Calculated properties

At the DD-PBE0 on HSE06 geometries level, a pair made of an In dopant on a Ga site and a Zn dopant on a Ga site in beta-gallium sesquioxide (charge 0, spin 1/2, on the Ga site with 4 O at a mean 1.84 Å and the Ga site with 6 O at a mean 2.00 Å, about Cs symmetry, nucleus: In with 6 O at 2.07 to 2.20 Å, part of the defect, 3.7 Å from the atom with the most spin) shows a ¹¹⁵In nuclear quadrupole coupling constant of 123 MHz and a ∫(ρ↑ − ρ↓) dV over the atom's Voronoi cell of 0.000 electrons. According to RPBE//rev-vdW-DF2, the reaction Hf(MeCp)2(NH2)* → Hf(MeCp)2* + NH2* on Hf/N-terminated HfN(100) (remark: this method puts whole depositions too far uphill) has a reaction energy with each species adsorbed separately of 0.22 eV. According to a mean-field microkinetic model on rev-vdW-DF2 (worse than guessing on published processes), Mo(CO)6→Si2Cl6→H2 thermal ALD of MoSi2 on Mo/Si-terminated tetragonal MoSi2 (110) (doses: 10 Pa for 2 s then 100 Pa for 10 s then 100 Pa for 10 s, with 5 s purges) (remark: this model missed its lab check; growth from the precursor alone may be false; the model has no sink for the precursor's carbon, so any that stays limits growth; some by-products' volatility is assumed; no growth of MoSi2, with solid SiO2 favoured; that may be false, as this functional puts deposition too far uphill) has a net areal density of Mo atoms added per cycle at 100 °C of 0.00 atoms/nm², a net areal density of Si atoms added per cycle at 100 °C of 0.00 atoms/nm², a net areal density of Mo atoms added per cycle at 200 °C of 0.12 atoms/nm² and a net areal density of Si atoms added per cycle at 200 °C of 0.23 atoms/nm². According to r²SCAN-D4//ωB97X-D3(BJ), the reactant complex of the gas-phase protolysis Ti(NH2)CpCl2 + NH3 → Ti(NH2)2CpCl + HCl (singlet state) (remark: not checked against measurements) has a ΔH_298 with respect to the isolated reactants of -18.9 kJ mol⁻¹. According to PBEsol on rescaled r²SCAN geometries, a freestanding [001]-oriented nanowire, 0.64 nm in diameter, of Ta2Si (ditantalum silicide) (space group I4/mcm, #140) (10-atom Ta6Si4 repeat unit) (remark: this method missed its lab check on elements' work functions; counted from a Fermi level inside its gap) has an electron work function of 3.91 eV. At the RPBE at r²SCAN's lattice level, O on P's site next to O on P's site in zinc-blende GaP (space group F-43m) (charge +2, C2v symmetry, local vibrational mode: the highest of 6 found about its light atoms, shared by the defect's O and O) shows a harmonic vibrational frequency (64-site supercell, single k-point) of 423 cm-1. According to CCSD(T)//ωB97X-D3(BJ), the gas-phase conversion of GeH(NH2)3 to Ge(NH2)4 via protonolysis by NH3 with release of H2 (remark: the same calculation in ωB97M-V missed its lab check on activation energies; its basis overbinds saddles with such heavy atoms, so the barrier is probably too low) has a singlet TS enthalpy relative to isolated reactants (T = 298 K) of 160.6 kJ mol⁻¹. At the HSE06 on r²SCAN geometries level, an O atom (bonded to 1 In and 2 Ga; 3.28 Å from the defect) at an O vacancy holding one H (charge -1; as H on metal; the missing O was bonded to 2 Ga and 1 Zn; nearest metals Zn at 1.6 Å, Ga at 1.7 Å, Ga at 1.9 Å, Ga at 3.2 Å and Ga at 3.2 Å) in a-In–Ga–Zn–O with cation ratio In:Ga:Zn = 1:4:1 (remark: such values missed their lab check; a learned potential made the glass; metals trap two of the electrons, and in HSE06 such forms are almost never as stable as charge +1) shows a nuclear quadrupole coupling constant C_Q of ¹⁷O of 5.47 MHz. At the DFT-PBEsol level, layered hexagonal (held flat) Al0.67Sc0.33N with C on 4.17% of the anion sites and O on 4.17% of the anion sites (stress-free, one quasi-random Al32Sc16C2N44O2 cell) (remark: not checked against measurements) shows a total energy relative to the wurtzite structure of 53.5 meV per formula unit. According to harmonic transition-state theory on rev-vdW-DF2, the reaction Al(CH3CH(CH2)CH3)2* + Ni(tmeda)Cl2* → Al(CH3CH(CH2)CH3)2Cl* + Ni(tmeda)Cl* on Al-terminated Ni2Al3(10-11) (tmeda: tetramethylethylenediamine) (remark: this method missed its lab check on barriers; only an estimate, as no saddle converged) has a log10 of the forward rate constant in s⁻¹ at 200 °C, per site at unit coverages of 0.0, a log10 of the forward rate constant in s⁻¹ at 300 °C, per site at unit coverages of 1.9, a log10 of the forward rate constant in s⁻¹ at 400 °C, per site at unit coverages of 3.3 and a log10(k_rev/s⁻¹) at 300 °C, per site at unit coverages of -1.9. At the r²SCAN+rVV10 level, the etch step (*O)3Si(OH) + HF(g) + NH3(g) → (*O)3SiF + H2O(g) + NH3(g) (HF replacing OH, with NH3 as the proton's relay) on α-quartz SiO2(10-10) with 7.6 vicinal silanols per nm² (1.31 nm² cell) (remark: the saddle covers only a later part of the step) shows a Si-F distance at the transition state (a bond that the reaction forms) of 1.64 Å, a N-H distance at the transition state (a bond that the reaction forms) of 1.02 Å, a O-H distance at the transition state (a bond that the reaction forms) of 1.18 Å, a scissile F–H bond length in the transition structure of 3.02 Å, a scissile N–H bond length in the transition structure of 1.33 Å and a scissile Si–O bond length in the transition structure of 1.97 Å. According to LC-ωPBE-D3(BJ)/SMD//B3LYP-D4 with no outer waters, the aqueous ligand substitution [ReO3(OH)(H2O)] + C6H8O7 → [ReO2(C6H6O7)(OH)(H2O)] + H2O (ligand, in any protonation state: citrate) (remark: not checked against measurements, and ωB97M-V/SMD's mean absolute error on binding constants is 9.3 log units) has a log K at 25 °C of -1.7. According to RPBE, ZrSi2 (zirconium disilicide) (space group Cmcm, #63) (C49-type, c < a < b, shear on the (010) plane in the [001] direction, all other stresses relaxed) (remark: not checked against measurements) has an engineering shear strain γ at the ideal shear strength of 17.5 %. At the DFT-r2SCAN level, Au on Al's site in wurtzite AlN (space group P63mc) (net spin 3 μB at charge +1 and 2 μB at charge 0) (remark: such values missed their lab check) shows a PL band width W(0 K) for electron capture by the +1 state of 0.40 eV. According to ωB97X-D3(BJ), the gas-phase conversion of Al(OH)2Cl to Al(OH)3 via protonolysis by H2O with release of HCl has an entropy change of the reaction at 298 K and 1 bar of -16.1 J/(mol K) and a ΣZPE(products) − ΣZPE(reactants) of -6.2 kJ mol⁻¹. According to HSE06 on r²SCAN geometries, an O atom (bonded to 4 In; 2.99 Å from the defect) at an O vacancy (charge +2; the missing O was bonded to 2 In and 1 Ga; nearest metals Ga at 2.1 Å, In at 2.4 Å, In at 2.4 Å, In at 3.5 Å and Ga at 3.7 Å) in amorphous In-Ga-Zn oxide (In:Ga:Zn = 3:2:1) (remark: such values missed their lab check; a learned potential made the glass) has a nuclear quadrupole coupling constant C_Q of ¹⁷O of -1.64 MHz. At the r²SCAN+rVV10 level, the reaction GaCl3(g) → GaCl2* + Cl* (dissociative adsorption; GaCl2 goes to the In adatom and Cl to the N rest atom) at an adatom and the nearest rest atom (bare In and bare N) on clean InN(000-1)-2×2 with In adatoms (1.30 nm² cell) (remark: this method missed its lab check on barriers; a higher saddle may lie on the way; a spin crossing wasn't calculated) shows an activation energy from the adsorbed state of 3.89 eV, an ETS relative to separated reactants of -0.43 eV and a reverse activation energy of 0.62 eV. According to DFT-r2SCAN, phosphorus at the coincidence-lattice interface of iridium (111) with the nitrogen-terminated (0001) face of WC-type TaN (ground-state solute site, one solute per 1.02 nm² of interface, lattice-matched at 16:13 surface cells with a 13.9° twist, TaN strained by 2.7% and 2.7%) (remark: an idealized interface, with no sites tried inside the TaN) has a minimum P-N distance from the solute of 1.68 Å, a minimum P-Ir distance from the solute of 2.23 Å, a Q_Bader(P solute) of 1.12 e and a Voronoi polyhedral volume of the P solute atom of 14.4 Å^3. At the HISS level, a N dopant on an O site in hafnon (hafnium(IV) silicate) (N↑ − N↓ equivalent to 0 μB at q = +5 and 1 μB at q = +4, higher-lying local minimum at q = +4) (remark: it has rearranged away from the named sites; the same atoms are lower as another defect; an unsure charge correction; this method missed its lab check) shows a (+5/+4) transition level above the valence band of 2.46 eV and a (+5/+4) transition level below the conduction band of 5.75 eV. According to HSE06-D3(BJ) on r²SCAN+rVV10 geometries, a bilayer of boron phosphide on MoSSe (S-Mo-Se from the bottom) sliding from AbA Bc to AbA Ca stacking (stacking order: bottom → top, anions: uppercase, in-plane lattices: strained to match) (remark: not checked against measurements; only one of the two stackings is stable, so it can't switch) has a change in the vacuum-to-vacuum electric potential difference, top minus bottom of -17.7 mV and a switchable 2D sheet polarization (half the size of the change in dipole per area normal to the plane) of 0.078 pC/m. At the HSE06 on r²SCAN+rVV10 geometries level, layered hexagonal (held flat) GaN with Mg on 6.25% of the cation sites and W on 2.08% of the cation sites (stress-free, one quasi-random Ga44Mg3WN48 cell) (remark: not checked against measurements) shows a VBM position with the wurtzite VBM as zero, anion-aligned of 0.40 eV and a ΔEc relative to wurtzite (anion-aligned) of 0.20 eV. At the HSE06 on r²SCAN geometries level, a Zn atom (bonded to 3 O; to 4 O without the defect; 1.80 Å from the defect) at an O vacancy with one H 2.5 Å away (charge -1; as H on metal; the missing O was bonded to 2 In and 2 Zn; the metals nearest to the vacant site are In at 1.7 Å, Zn at 1.8 Å, In at 2.1 Å, Zn at 2.3 Å and Ga at 3.4 Å) in low-density amorphous InGaZnO4 (5.24 g/cm³) (remark: such values missed their lab check; a learned potential made the glass; it may ionize in a larger cell; metals trap two of the electrons, and in HSE06 such forms are almost never as stable as charge +1; the sign means little, as η is near 1) shows a ⁶⁷Zn quadrupole coupling constant (C_Q) of 27.0 MHz. According to HSE06 ΔSCF on r²SCAN geometries, a pair made of a B dopant on a Si site and a vanadium dopant on a Si site in 4H-carborundum (space group P63mc, #186) (4H polytype, charge 0, on the Si site with 4 C at 1.89 to 1.90 Å and the Si site with 4 C at 1.88 to 1.89 Å, atom: B with 4 C at 1.74 to 1.82 Å, part of the defect) (remark: such values missed their lab check, which had only other elements) has a B 1s core-level shift with respect to B_Si in the -1 charge state of 0.57 eV. According to ωB97X-D3(BJ), the entrance-channel complex of the gas-phase InCl3 + CH3SH → In(CH3S)Cl2 + HCl protolysis (singlet state) has a S − ΣS(free reactants) at 298 K, 1 bar of -145.1 J/(mol K) and a q_Hirshfeld (first reactant fragment) of -0.32 e. According to ωB97M-V//ωB97X-D3(BJ), the prereaction complex for the ligand exchange InF3(g) + SiCl(CH3)3(g) → InClF2(g) + SiF(CH3)3(g) (singlet state) (remark: not checked against measurements) has a ΔH_298 with respect to the isolated reactants of -82.9 kJ mol⁻¹. According to ωB97X-D3(BJ), the gas-phase conversion of MoO2Cl2 to MoO2(CH3CH2O)Cl via protonolysis by CH3CH2OH with release of HCl has an entropy of the singlet transition state relative to the separated reactants at 298 K and 1 bar of -170.3 J/(mol K) and a zero-point energy of the singlet transition state relative to the separated reactants of -9.4 kJ mol⁻¹. At the LDA on r²SCAN+rVV10 geometries level, a substrate-free HfO2 film with a thickness of 6 cation layers, cut parallel to the (010) plane of the polar Pca21 crystal (2×1 surface cell, polar axis c, bare, 2 La on the Hf sublattice and 1 O vacancy per 53 Å² cell, defects in the middle layers) (remark: not checked against measurements; includes the doped film's leaving its phase; its sign can depend on which middle layer the dopants took) shows a dopant-induced change in the vacuum energy difference across the slab (surface with higher E_vac before doping minus the opposite surface) of -1.57 eV. According to r²SCAN on HSE06 geometries, a pair made of a Sc dopant on a Hf site and a Ta dopant on a Hf site in baddeleyite-type hafnium(IV) oxide (charge +1, spin 1/2, about C1 symmetry, nucleus: Sc with 7 O at 2.05 to 2.31 Å, part of the defect, 2.19 Å from the atom with the most spin) has a ∫(ρ↑ − ρ↓) dV over the atom's Voronoi cell of -0.012 electrons. At the DFT-HSE06 level, an O vacancy near the interface of amorphous SiO2 on β-Ga2O3(-201) (6.1 Å into the β-Ga2O3 from interface 2, at a site bonded to 4 Ga) (remark: one site in one model) shows a total spin magnetisation in charge state 0 of 0.00 μB and a shortest Ga···Ga separation across the vacancy, charge state 0 of 2.81 Å. According to ωB97M-V//r²SCAN+rVV10, Ti(OiPr)4 adsorbed on Si0.5Ge0.5(100), with OH on each dimer's Si and H on its Ge, on alternate sides of the row (molecular adsorption, coverage 0.41 nm⁻²) (remark: not checked against measurements; one random arrangement of the alloy) has an adsorption energy, defined as E(adsorbate/surface) − E(surface) − E(free adsorbate) of -1.33 eV. According to PBE0-D3(BJ)//ωB97X-D3(BJ), the product complex for the gas-phase ligand-exchange reaction InCl3 + SiH(CH3)3 → InHCl2 + SiCl(CH3)3 (singlet state) (remark: not checked against measurements) has a ΔH_298 with respect to the isolated reactants of -75.0 kJ mol⁻¹. At the DD-PBE0 on HSE06 geometries level, N on C's site next to a vacancy of C in C (space group Fd-3m) (charge 0, spin 1/2, about Cs symmetry, nucleus: C with 4 C at 1.53 to 1.55 Å, 2.42 Å from the atom with the most spin, mean of 2 alike, the higher in isotropic coupling's size of 2 such) (remark: may be spin-contaminated) shows an isotropic ¹³C hyperfine coupling constant of 32.4 MHz, an axial component b of the carbon-13 hyperfine tensor (A∥ = a + 2b) of 4.80 MHz and a ∫(ρ↑ − ρ↓) dV over the atom's Voronoi cell of 0.038 electrons.